According to r²SCAN, wurtzite-structure GaN containing 4.17 at.% lithium and 8.33 at.% titanium relative to total cations (stress-free, one quasi-random Ga42Ti4Li2N48 cell) (remark: not checked against measurements) has a v_L along c at constant D of 7.88 km s⁻¹.
At the optB88-vdW//rev-vdW-DF2 level, the reaction Al(C2H5)Cl2* → Al(C2H5)Cl* + Cl* on Al-terminated RuAl(100) (remark: this method puts whole depositions too far uphill) shows an energy change of the surface reaction, each species adsorbed on its own of 0.48 eV.
According to DD-PBE0 on r2SCAN geometries, beryllium interstitial in amorphous Al2O3 (charge +2, mean over cells) (remark: not checked against measurements; a learned potential made the glass) has an effective migration barrier over 10 Å, measured from the lowest site of 2.60 eV.
According to HSE06 on r2SCAN geometries, a Zn atom (bonded to 4 O; 2.51 Å from the defect) at interstitial H (charge +1; as a hydroxyl; nearest metals Zn at 2.5 Å, Zn at 2.5 Å, Zn at 2.5 Å, Zn at 2.9 Å and Ga at 2.9 Å) in amorphous Ga-Zn oxide (Ga:Zn = 1:2) (remark: such values missed their lab check; a learned potential made the glass) has a C_Q(⁶⁷Zn) of 30.0 MHz.
According to HSE, H interstitial defect in amorphous In2O3 (Fermi level at the conduction band minimum, against ½H2) (remark: a learned potential made the glass; not checked against measurements; some of its traps are shallow in r2SCAN, and may ionise in a larger cell) has a formation energy standard deviation among defect sites, charge -1 of 0.50 eV.
According to harmonic transition-state theory on r2SCAN+rVV10//rev-vdW-DF2, Si3H8* dissociation into SiH3SiH2SiH2* + H* on ScSi(010) (Sc/Si termination, c < a < b setting) (remark: the same calculation in rev-vdW-DF2 missed its lab check on barriers; the program warned about an electronic state; it probably has a faster way to split) has a log10 of the reverse rate constant in s⁻¹ at 300 °C, per site at unit coverages of 8.9.
At the r2SCAN+rVV10 level, monoclinic (P21/c) HfO2 with Gd on 3.12% of the cation sites and Nb on 3.12% of the cation sites (stress-free, one quasi-random Hf30GdNbO64 cell) (remark: not checked against measurements) shows a shortest lattice parameter of the pseudocubic cell of 5.096 angstrom, an intermediate pseudocubic lattice parameter of 5.194 angstrom and a longest pseudocubic axis of 5.260 angstrom.
According to transition-state theory on r2SCAN+rVV10, the reaction O-H* + Mo(PhEt)2 → O-Mo(PhEt)(PhEt·H)* (Mo(PhEt)2 = bis(ethylbenzene)molybdenum) at a full inhibitor layer of bis(dimethylamino)dimethylsilane (bound by SiMe2(NMe2)2 + H* → SiC4H12N* + C2H7N; 2.1 per nm²), less one molecule per cell, on a-SiO2 (4.1 OH/nm²) (1.45 nm² cell, gas at 10 Pa) (remark: not checked against measurements; a lower path may exist; a spectator ligand has slipped on or left its metal; an unconfirmed saddle; one patch of a glass that a learned potential made; the reference layer relaxed to a lower form; the slab has a lower form; with estimated vibrations) has a log10 of the net rate per site in s⁻¹ at 150 °C, for this reaction in the absence of competing ones of -22.3, a log10 of the net rate per site in s⁻¹ at 250 °C, for this reaction in the absence of competing ones of -18.4 and a log10 of the net rate per site in s⁻¹ at 350 °C, for this reaction in the absence of competing ones of -15.9.